Calculated properties

crystal; case; functional; reaction entropy at 298 K and 1 bar [J/(mol K)]; zero-point contribution to the reaction enthalpy [kJ/mol]
the gas-phase insertion BCl3 + SiH2 → BCl2SiH2Cl; -; ωB97X-D3(BJ); -137.8; 16.2
gas-phase reaction SiCl3(CH2CH2CH3) + cyclo[OSiH2OSiH2] → SiCl2(CH2CH2CH3)(OSiH2OSiH2Cl); "second reactant: a molecular model of a siloxane ring of two Si; surface modeled: silica"; ωB97X-D3(BJ); -147.0; 4.4